crystal & space group & system & method & remark & result \\
\hline
TaSn2S2Se4 & P3m1 & neutral Se vacancy (site 3 of 4), 36-atom cell & r2SCAN+D3(BJ) & - & mean outward relaxation of the nearest neighbours around the defect -0.016 Å; largest displacement of a host atom 0.617 Å \\
AgAlTe$_2$ (silver aluminum telluride) & I-42d & Fe atom occupying an Al lattice site (FeAl), 25% Fe doping & PBEsol+U & - & net spin magnetisation per cell 5.001 Bohr magnetons; maximum atom-resolved spin moment 3.715 Bohr magnetons \\
Cu2HgGeS2Se2 & C2 & I substituting for Se, 1 in 8 & DFT (r2SCAN) & - & ΔE$_{sub}$ 1.10 eV \\
intermetallic Mn$_2$CoZn & - & slab model of the (110) surface, thickness ~8 Å, Hg replacing the outermost Zn atoms & DFT (PBEsol) & doubtful & work function 4.63 eV \\
Ir$_4$As$_4$Te$_3$Se & R3 & - & SCAN0 & - & calculated bandgap energy 2.38 eV \\
NaAgCl6 & P-1 & S substituting for Cl (3-fold site), 1 in 24 & rVV10 & - & ΔE$_{sub}$ 2.08 eV \\
Cu11In9 & P2/m & Pb substituting for In (site 1 of 5), 1 in 18 & r2SCAN+SOC & doubtful: it includes the strain energy of another functional's geometry & ΔE$_{sub}$ 0.91 eV \\
Sc6Te2Se & C2/m & neutral Se interstitial, 27-atom cell & r2SCAN+SOC & - & N(E) within ~0.4 eV of E$_F$ 0.721 states/eV per atom \\
AgCu6 & I4/mmm & Li substituting for Ag, 1 in 5 & DFT (PBEsol) & - & N(E) within ~0.4 eV of E$_F$ 0.286 states/eV per atom \\
Pb$_3$SnSe$_2$Te$_2$ & Cm & - & PET-OMat-S (machine-learned potential) & - & lowest zone-center optical phonon frequency (negative if imaginary) 16.81 cm^-1 \\
SrSnF6 & Fm-3m & (001) surface, 13.1 Å film & SCAN+rVV10 & doubtful: it includes the strain energy of another functional's geometry & surface formation energy 0.35 J m⁻² \\
intermetallic Fe$_3$CoPtNi$_3$ & Fmmm & Cu atom occupying a Ni lattice site (CuNi) (site 1 of 3), 16.7% Cu doping & DFT (r2SCAN) & doubtful & net spin magnetisation per cell 25.17 Bohr magnetons \\